Simulation summary

According to rVV10, ordered GeS$_{0.25}$Se$_{0.75}$ (Pm, #6) (remark: doubtful) has an electron effective mass of 0.28 m_e. According to DFT (PBEsol), ordered Sc$_{0.4}$In$_{0.2}$Al$_{0.2}$Ga$_{0.2}$N (C2/m, #12) (remark: doubtful) has an electron effective mass of 0.40 m_e. At the PBE+D3(BJ) level, Mg$_2$ZnCd$_3$SSe$_5$ (P3m1, #156) shows an electron effective mass of 0.12 m_e. According to DFT-LDA, Ag8SO3 (F-43m) has an electron effective mass of 0.46 m_e. According to rSCAN, ordered AlSb$_{0.25}$As$_{0.75}$ (P$\bar{4}$3m, #215) has an electron effective mass of 0.19 m_e. At the DFT-LDA level, a free-standing 2D crystal of HfZrTiS6 (R3) (1 layer thick) shows an electron effective mass of 0.52 m_e. According to DFT (PBEsol), cristobalite-type germanium dioxide (P4$_1$2$_1$2, #92) has an electron effective mass of 0.45 m_e. At the WC level, a 2D form of ScBi$_2$SbTe$_6$ (Cm, #8) (1-layer slab) shows an electron effective mass of 0.17 m_e. At the DFT-LDA level, SnCN$_2$H$_5$I$_2$Br (Pm, #6) shows an electron effective mass of 0.27 m_e. At the r2SCAN+D3(BJ)-ATM level, ordered Hf$_{0.6}$Zr$_{0.4}$S$_{1.8}$Se$_{0.2}$ (Cm, #8) (remark: doubtful) shows an electron effective mass of 0.68 m_e. At the optB88-vdW level, a sheet of Bi3SbSeTe5 (Cm) (1 layer) shows an electron effective mass of 0.11 m_e. According to DFT-LDA, ordered ZrNCl$_{0.5}$Br$_{0.5}$ (R3m, #160) has an electron effective mass of 0.87 m_e. At the MS2 level, lithium thiogallate (I$\bar{4}$2d, #122) shows an electron effective mass of 0.38 m_e. At the DFT (PBEsol) level, Mg4Sn2SiGeN8 (P1) shows an electron effective mass of 0.21 m_e. According to DFT (PBEsol), AlInS$_3$ (R3c, #161) has an electron effective mass of 0.14 m_e. At the DFT (PBEsol) level, ordered AlAs$_{0.5}$Sb$_{0.5}$ (P$\bar{4}$m2, #115) shows an electron effective mass of 0.13 m_e. According to DFT (PBEsol), Mg3ZnSi4N8 (P1) has an electron effective mass of 0.35 m_e. According to r2SCAN meta-GGA, ordered Cd$_{0.6}$Hg$_{0.2}$Mg$_{0.1}$Zn$_{0.1}$Se (P1, #1) has an electron effective mass of 0.08 m_e. According to DFT-LDA, a 2D form of antimony telluride (Pnma, #62) (layer count 2) (remark: doubtful) has an electron effective mass of 0.16 m_e. According to PBE+D3, a 2D form of lead tetrafluoride (I4/mmm, #139) (layer count 3) has an electron effective mass of 0.80 m_e. According to r2SCAN meta-GGA, Al6WO12 (R-3) (remark: doubtful) has an electron effective mass of 6.71 m_e. At the mBJ level, LaAlTa$_2$O$_8$ (Cm, #8) (remark: doubtful) shows an electron effective mass of 1.54 m_e. According to DFT (PBEsol), Ba4SnPbO8 (Cmmm) has an electron effective mass of 0.43 m_e. According to DFT (PBE), sodium bismuth sulfide (I4$_1$/amd, #141) has an electron effective mass of 0.15 m_e. At the DFT (PBEsol) level, InGaAlAs3 (Imm2) (remark: doubtful: the gap is so narrow that the bands may be inverted) shows an electron effective mass of 0.02 m_e. At the DFT (PBEsol) level, silica (I4$_1$/amd, #141) shows an electron effective mass of 0.42 m_e. Measurements on SiO2 (amorphous) find an electron mass of 0.5 m_e (film, tunnelling effective mass, thermally grown thin oxide, Fowler-Nordheim tunnelling). At the DFT (PBE) level, ordered In$_{0.5}$Ga$_{0.25}$Sc$_{0.125}$Al$_{0.125}$N (C2, #5) shows an electron effective mass of 0.15 m_e. At the DFT (PBE) level, LiCuAgTeS$_3$I (P1, #1) shows an electron effective mass of 0.39 m_e. According to optB88-vdW, a 2D form of orthorhombic germanium monosulfide (1-layer slab) has an electron effective mass of 0.28 m_e. According to PBE+D3(BJ), In$_4$Ga$_2$Se$_5$S (Cm, #8) has an electron effective mass of 0.09 m_e. According to r2SCAN meta-GGA, ScAuGe (F$\bar{4}$3m, #216) has an electron effective mass of 0.64 m_e. At the r2SCAN meta-GGA level, CsPbI2Br perovskite (P4/mmm) shows an electron effective mass of 0.19 m_e.